| crystal | space group | case | method | remark | result |
|---|---|---|---|---|---|
| monoclinic Ti5Pt3Ni2Ge5 | C2, #5 | neutral vacancy on the Ti sublattice (V(Ti)) (site 3 of 3), 30-atom cell, from the pure elements | r2SCAN+rVV10 | doubtful: it includes the strain energy of another functional's geometry | ΔE_f 4.51 eV |
| orthorhombic YbBr2 (001) | Pbcn, #60 | 10.8 Å film | HSE06 | - | mean nearest-neighbour (NN) spacing 2.884 Å; separation of the film's two opposite outermost atomic planes 9.939 Å; minimum distance between any two atoms 2.843 Å |
| Ru7B3 | P63mc | P substituting for B, 1 in 12 | vdW-DF2 | - | density of electronic states g(E) within roughly 0.4 eV on either side of the Fermi level 0.899 states/eV per atom |
| trigonal In8P4As3Sb | P3m1, #156 | neutral antisite In on the P sublattice (In(P)) (site 4 of 4), 48-atom cell | GGA-PBEsol | - | calculated ε(lowest unoccupied) − ε(highest occupied) 0.000 eV |